First-principles data

Crystal, Case, Method, Remark, Mean Ti polar displacement along the a axis [angstrom], Site-averaged Ti polar displacement δb [angstrom], avg. Ti polar shift ∥ c [angstrom]
"(Er, F) co-doped anatase TiO₂ (1 Er_Ti + 1 F_O in 16 f.u.)", "lowest-energy config. found, stress = 0, SG Pm, ideal anatase axes a ≤ b", r²SCAN+rVV10, not checked against measurements; functionals disagree on whether it's polar; includes local shifts around the defects, 0.000, 0.006, 0.020